First-principles data

Crystal & Space group & Functional & Result \\
\hline
CaZrTi$_{2}$O$_{7}$ & No. 5 & HSE06 & calculated smallest direct gap 5.556 eV; hole mass (harmonic mean over directions) 2.144 m_e \\
IrGa$_{2}$ & No. 225 & PBEsol & formation energy -0.4 eV per atom \\